Task: estimate the DFT-PBE result for the (010) facet of Ba3P4 (barium phosphide) in Fdd2 (4.6 Å film).
Answer: CBM depth below vacuum 1.76 eV